DFT results

PBEsol on HSE06 geometries predicts that an Ir atom occupying a Ge lattice site in rutile GeO2 (charge 0, spin 1/2, about D2h symmetry, nucleus: Ge with 6 O at 1.86 to 1.91 Å, 3.46 Å from the atom with the most spin, mean of 4 alike) has a germanium-73 quadrupole coupling constant (QCC) of 15.9 MHz and a Voronoi spin population of the atom of 0.000 electrons.